## SrCu2Al5 in Immm
r²SCAN results
resistivity–mean free path product along the worst axis: 21.3 ×10⁻¹⁶ Ω m²

## AuCu$_{2}$Rh in P4/mmm
r²SCAN results
absolute value of the spin moment μ$_{S}$ at the Rh site (SOC included): 0.59 μB